DFT results

R-3m Ba3Nb2O8(01-12) on P4/nmm ThOS(001) / r2SCAN+rVV10 with HSE06 band edges / barrier height for holes going from the film to the substrate -2.16 eV / barrier height for electrons going from the substrate to the film 2.18 eV
P63/mmc ZrNi3(0001) on Fm-3m YSb(100) / r2SCAN+rVV10 / ideal work of separation 2.25 J/m² / minimum atom–atom distance between film and substrate 2.52 angstrom / work function difference (film minus the substrate) 0.612 eV
ferroelectric orthorhombic HfO2(110)/cubic Ge(110) interface / r2SCAN+rVV10 with HSE06 band edges / barrier height for holes going from the film to the substrate -4.12 eV / barrier height for electrons going from the substrate to the film 1.25 eV; vs lab value: the interface of Ge with HfO2: valence band offset 3 eV (Ge's edge is the higher, film, oxide grown by MOCVD, internal photoemission), conduction band offset 2 eV (HfO2's edge is the higher, film, oxide grown by ALD, internal photoemission)
CsCl-type TbZn(110) grown on orthorhombic Bi2S3(100) / r2SCAN+rVV10 / minimum atom–atom distance between film and substrate 2.35 angstrom / interface dipole (ID) -0.698 eV
Fm-3m Pt(100) on Ia-3d Y3Al5O12(100) / r2SCAN+rVV10 with HSE06 band edges (remark: this method failed a lab check: a barrier's change between two metals on one substrate) / n-type Schottky barrier height 2.77 eV / p-type Schottky barrier height 3.48 eV
Sr4Bi2O [I4mm] / HSE06 with spin-orbit coupling where it matters, at 300 K / density of states effective mass of holes calculated with the HSE06 hybrid functional 0.32 mₑ
P63/mmc Be(10-10) on Pnma TiSi(210) / r2SCAN+rVV10 / ideal work of separation 2.64 J/m² / minimum atom–atom distance between film and substrate 2.08 angstrom / work function difference (film minus the substrate) -0.0200 eV
AgMg(110)/orthorhombic perovskite-type LaScO3(100) interface / r2SCAN+rVV10 / vertical distance across the interface 1.94 angstrom
In4BiAs3 [P-43m], partner: MgO(001) / r2SCAN+rVV10 / W_adh with MgO(001) (DFT, r²SCAN+rVV10) 0.36 J/m² / wetting ratio W_ad/2γ with MgO(001) (r²SCAN+rVV10) 0.32
cubic HfPdSn(110) grown on orthorhombic PtO2(010) / r2SCAN+rVV10 / ideal work of separation 4.04 J/m² / minimum atom–atom distance between film and substrate 2.02 angstrom / interface dipole (ID) -2.73 eV
fcc Cu(100) grown on tetragonal Sr4As2O(001) / r2SCAN+rVV10 (remark: this method failed a lab check: work of separation) / ideal work of separation 1.26 J/m²
Fm-3m SrO(100) on Pna21 MgSiN2(010) / r2SCAN+rVV10 with HSE06 band edges / barrier height for holes going from the film to the substrate -2.53 eV / barrier height for electrons going from the substrate to the film -3.34 eV